DFT results

* amorphous In-Ga-O with In:Ga = 1:2, Ga atom (with a share of the trapped electrons; neighbours O at 1.88, 1.88 and 1.93 Å; nearest metal Ga at 2.78 Å; 1.5 Å from the defect) at an O vacancy (charge 0; the missing O was bonded to 2 In and 2 Ga; nearest metals Ga at 1.5 Å, In at 1.8 Å, In at 2.2 Å, Ga at 2.5 Å and Ga at 3.7 Å): HSE06 ΔSCF on r²SCAN geometries (remark: not checked against measurements; a learned potential made the glass) Ga 2p core-level shift (CLS) from the mean Ga binding energy in the pristine film -0.14 eV
* amorphous Ga-Zn oxide (Ga:Zn = 1:2), Ga atom (with a share of the trapped electrons; neighbours O at 1.89, 1.90 and 1.95 Å; nearest metal Zn at 2.34 Å; 1.94 Å from the defect) at an O vacancy (charge 0; the missing O was bonded to 2 Ga and 1 Zn; nearest metals Zn at 1.5 Å, Ga at 1.9 Å, Ga at 2.4 Å, Ga at 2.9 Å and Zn at 3.2 Å): LAK ΔSCF on r²SCAN geometries (remark: not checked against measurements; a learned potential made the glass; includes a lasting rearrangement of the glass) Ga 2p core-level shift (CLS) from the mean Ga binding energy in the pristine film -1.02 eV
* amorphous In-Ga oxide (In:Ga = 1:1), Ga atom (with a share of the trapped electrons; neighbours O at 1.90, 1.90 and 2.00 Å; nearest metal Ga at 2.55 Å; 1.46 Å from the defect) at an O vacancy (charge 0; the missing O was bonded to 1 In and 2 Ga; nearest metals Ga at 1.5 Å, Ga at 1.7 Å, In at 2.3 Å, In at 3.5 Å and In at 3.6 Å): HSE06 ΔSCF on r²SCAN geometries (remark: not checked against measurements; a learned potential made the glass) Ga 2p core-level shift (CLS) from the mean Ga binding energy in the pristine film -0.64 eV
* amorphous Ga-Zn-O with Ga:Zn = 5:1, Ga atom (neighbours O at 1.80, 1.81 and 1.82 Å; H at 1.66 Å; nearest metal Ga at 3.06 Å; 1.66 Å from the defect) at an O vacancy holding one H (charge +1; as H on metal; the missing O was bonded to 3 Ga and 1 Zn; nearest metals Ga at 1.7 Å, Ga at 2.1 Å, Ga at 2.3 Å, Zn at 2.8 Å and Ga at 3.5 Å): HSE06 ΔSCF on r²SCAN geometries (remark: not checked against measurements; a learned potential made the glass; without the cell's charged background, about 0.2 eV higher per unit of positive charge) Ga 2p core-level shift (CLS) from the mean Ga binding energy in the pristine film 0.30 eV
* amorphous Ga-Zn oxide (Ga:Zn = 1:1), Ga atom (with a share of the trapped electrons; neighbours O at 1.88 and 1.92 Å; H at 1.65 Å; nearest metal Ga at 2.52 Å; 1.15 Å from the defect) at an O vacancy holding one H (charge -1; as H on metal; the missing O was bonded to 2 Ga and 1 Zn; nearest metals Ga at 1.2 Å, Ga at 1.7 Å, Zn at 2.7 Å, Ga at 3.5 Å and Zn at 3.6 Å): LAK ΔSCF on r²SCAN geometries (remark: not checked against measurements; a learned potential made the glass; metals trap two of the electrons; without the cell's charged background, about 0.2 eV higher per unit of positive charge) Ga 2p core-level shift (CLS) from the mean Ga binding energy in the pristine film -0.30 eV
* amorphous In-Ga-O with In:Ga = 1:5, Ga atom (with a share of the trapped electrons; neighbours O at 1.82, 1.86 and 1.91 Å; nearest metal Ga at 2.43 Å; 1.27 Å from the defect) at an O vacancy (charge 0; the missing O was bonded to 1 In and 2 Ga; nearest metals Ga at 1.3 Å, Ga at 1.8 Å, In at 2.4 Å, Ga at 3.3 Å and Ga at 3.6 Å): r²SCAN ΔSCF (remark: not checked against measurements; a learned potential made the glass) Ga 2p core-level shift (CLS) from the mean Ga binding energy in the pristine film -1.04 eV
* amorphous InGaZnO_x (In/Ga/Zn molar ratio 1/2/1), Ga atom (neighbours O at 1.79, 1.84 and 1.91 Å; H at 1.61 Å; nearest metal Ga at 2.82 Å; 1.61 Å from the defect) at an O vacancy holding one H (charge +1; as H on metal; the missing O was bonded to 1 In and 2 Ga; nearest metals Ga at 1.9 Å, In at 2.1 Å, Ga at 2.4 Å, Zn at 2.8 Å and In at 3.6 Å): HSE06 ΔSCF on r²SCAN geometries (remark: not checked against measurements; a learned potential made the glass; without the cell's charged background, about 0.2 eV higher per unit of positive charge) Ga 2p core-level shift (CLS) from the mean Ga binding energy in the pristine film 0.37 eV
* amorphous InGaZnO_x (In/Ga/Zn molar ratio 1/4/1), Ga atom (with a share of the trapped electrons; neighbours O at 1.92 and 2.04 Å; nearest metal Zn at 2.68 Å; 2.22 Å from the defect) at an O vacancy holding one H (charge -1; as H on metal; the missing O was bonded to 1 In, 2 Ga and 1 Zn; nearest metals Zn at 2.1 Å, In at 2.2 Å, Ga at 2.2 Å, Ga at 2.8 Å and Zn at 3.1 Å): r²SCAN ΔSCF (remark: not checked against measurements; a learned potential made the glass; it may ionize in a larger cell; metals trap two of the electrons, and in HSE06 such forms are almost never as stable as charge +1; without the cell's charged background, about 0.2 eV higher per unit of positive charge) Ga 2p core-level shift (CLS) from the mean Ga binding energy in the pristine film -0.98 eV